Crystal & Symmetry & Functional & Remark & Result & lab value \\
\hline
SrTeO3 & P1 & an optimally tuned hybrid with spin-orbit coupling & - & calculated band-gap energy 5.91 eV & - \\
V₂ThPbO₈ & I4̄m2, No. 119 & HSE & - & calculated smallest valence-to-conduction band separation at the same k-point 3.92 eV & - \\
Zn₂SrP₂ & P3̄m1, No. 164 & r2SCAN+rVV10, without spin-orbit coupling & - & average electron effective mass 0.34 m_0 & - \\
ZnNa₄TeO₆ & C2, No. 5 & HSE & - & formation energy from the elements -1.55 eV per atom & - \\
CaO & P63/mmc & r2SCAN+rVV10 & - & mass density 3.41 g/cm^3; E_hull (compound itself excluded from the hull) 48 meV per atom; atomization energy per atom 5.76 eV per atom & CaO (Fm-3m): cohesive energy = 5.5 eV per atom (from formation heats); CaO (cubic, Fm-3m): density = 3.4 g/cm³ (293 K) \\
boron nitride (BN) & P6̄m2, No. 187 & optB86b-vdW & - & mass density 2.32 g/cm^3 & BN (cubic, F-43m): density = 3.49 g/cm³ (polycrystal, compact pressed at 2440 C, no residual graphitic BN, water immersion) \\
SnInSBr & Pmn2₁, No. 31 & r2SCAN with independent particles and optB86b-vdW's gap, where absorption reaches 1 per μm & by direct transitions alone, 0.24 eV above the indirect gap & photon energy at which the absorption coefficient reaches 1 μm⁻¹ 1.13 eV & - \\
Ga₂BaAs₂ & P2₁/c, No. 14 & r²SCAN & - & calculated Kane energy at the minimum direct band gap 0.24 eV & - \\